{"formula": "Al2GaInN4", "sg": "#82", "case": "+1.5% isotropic strain within the (001) plane", "xc": "PBEsol", "strain energy [meV per atom]": 3.439, "average in-plane stress (tensile positive) [GPa]": 3.239}
{"formula": "Ag3Cd2BiO6", "sg": "C2/m", "case": "-3% biaxial strain in the (010) plane, other dimensions held", "xc": "r2SCAN", "strain energy [meV per atom]": 27.54, "average in-plane stress (tensile positive) [GPa]": -10.06}
{"formula": "indium phosphate (InPO4)", "sg": "#141", "xc": "PBEsol", "remark": "without LO-TO splitting", "highest-frequency Γ mode without LO–TO splitting [1/cm]": 1027}
{"formula": "CuNa2SiS2Se2", "sg": "#42", "xc": "r2SCAN", "remark": "without LO-TO splitting", "highest-frequency Γ mode without LO–TO splitting [1/cm]": 508}
{"formula": "Al2Ta3Si4", "sg": "#5", "xc": "PBEsol", "V/N [Å3/atom]": 14.9}
{"formula": "GeSb4Se7", "sg": "#164", "case": "+1.5% shear, axes [1-100] and [0001]", "xc": "r2SCAN+rVV10", "avg. NN distance rNN [angstrom]": 2.804, "shortest center-to-vertex distance in the Sb coordination polyhedron [angstrom]": 2.780, "longest Sb–X distance (X = first-shell neighbor) [angstrom]": 2.999}
{"formula": "TiSSe", "sg": "Pnma", "xc": "PBEsol", "density of states N(E) averaged over approximately EF ± 0.4 eV [states/eV per atom]": 0.268}
{"formula": "AgNb2Cl12", "sg": "#2", "xc": "LDA", "V/N [Å3/atom]": 22.4}